Formula & Symmetry & Case & Functional & Total spin moment per cell [μ_B] & Maximum local spin moment [μ_B] \\
\hline
WSrO$_4$ & C2/c, #15 & Pt at the W position, 1 in 4 & PBEsol & 2 & 0.561 \\